According to rev-vdW-DF2//r2SCAN+rVV10, the reaction Co* + 2 F* → Co vacancy + CoF2(g) at a top Co atom (originally bonded to 5 F) on CoF2(110) (1.25 nm² cell) (remark: not checked against measurements; its electronic state is in doubt) has a desorption energy of the etch product of 3.26 eV.

At the ωB97M-V//r2SCAN+rVV10 level, the reaction Al(py)2* + 3 F* → Al vacancy + AlF3(py)2(g) (py = pyridine) at a top Al atom (originally bonded to 5 F) on α-AlF₃ (11-20) (in-plane supercell area: 1.39 nm2) (remark: not checked against measurements; a state may be metastable) shows a desorption energy of the etch product of 4.92 eV.

At the RPBE//r2SCAN+rVV10 level, the reaction Cu(Me2amd)2* + 2 H* (on O) → Cu vacancy holding 2 H + Cu(Me2amd)2(g) (Me2amd = N,N'-dimethylacetamidinate) at a top Cu atom (originally bonded to 3 O) on (111)-oriented CuO with a clean surface (in-plane supercell area: 1.39 nm2) (remark: not checked against measurements; a state may be metastable; another spin state is close in energy; crowded by its periodic images; its electronic state is in doubt; r2SCAN+rVV10 distorts this crystal's cell) shows a desorption energy of the etch product of -0.08 eV.

At the rev-vdW-DF2//r2SCAN+rVV10 level, the reaction Zr(DME)* + 4 F* → Zr vacancy + ZrF4(DME)(g) (DME = 1,2-dimethoxyethane) at a top Zr atom (originally bonded to 6 F) on β-ZrF4(100) (1.54 nm² cell) (remark: not checked against measurements) shows a desorption energy of the etch product of 2.82 eV.

According to ωB97M-V//r2SCAN+rVV10, the reaction MgCl2(PEt3)2* + 2 H* (on O) → Mg vacancy holding 2 H + MgCl2(PEt3)2(g) at a top Mg atom (originally bonded to 5 O) on (100)-oriented MgO with a clean surface (in-plane supercell area: 1.41 nm2) (remark: not checked against measurements; a state may be metastable; crowded by its periodic images) has a desorption energy of the etch product of 2.88 eV.

According to HSE06-D3(BJ)//r2SCAN+rVV10, the reaction Sc(PMe3)2* + 3 F* → Sc vacancy + ScF3(PMe3)2(g) at a top Sc atom (originally bonded to 6 F) on ScF3(100) at its sixfold site (1.62 nm² cell) (remark: not checked against measurements; a state may be metastable; includes a rearrangement of the surface; the vacancy's form may be peculiar to r2SCAN+rVV10) has a desorption energy of the etch product of 3.89 eV.

At the r2SCAN+rVV10 level, the reaction HfH3* + F* → Hf vacancy + HfH3F(g) at a top Hf atom (originally bonded to 6 F) on a-HfOF₂ (in-plane supercell area: 1.39 nm2) (remark: not checked against measurements; one site of one small amorphous model) shows a desorption energy of the etch product of 4.11 eV.

According to RPBE//r2SCAN+rVV10, the reaction Zn(SMe2)2* + 2 Cl* → Zn vacancy + ZnCl2(SMe2)2(g) at a top Zn atom (originally bonded to 4 Cl) on (100) facet of δ-ZnCl₂ (in-plane supercell area: 1.82 nm2) (remark: not checked against measurements; a state may be metastable) has a desorption energy of the etch product of -0.12 eV.